MACE-MPA-0+D3(BJ) (machine-learned potential) predicts that a Sc substitutional on Mg (Sc(Mg)) in rhombohedral MgVI4 [No. 166] (1 in 4) has a substitution energy of -0.17 eV.

MACE-MPA-0 (machine-learned potential) predicts that a Se substitutional on P (Se(P)) in trigonal BaSrPd2P2 [No. 164] (1 in 8) has a substitution energy of -0.99 eV.